Simulation summary

Task: estimate the DFT-PBEsol result for a nickel-for-iron substitution (Ni_{Fe}) in Rh₆FeNb in P4/mmm, tetragonal (1 in 4).
Answer: near-Fermi-level density of states (DOS, window half-width ≈ 0.4 eV) 0.963 states/eV per atom, spin polarization around the Fermi energy 5.33 %, M_tot per cell 10.95 μ_B and max. atomic spin moment m_s 3.026 μ_B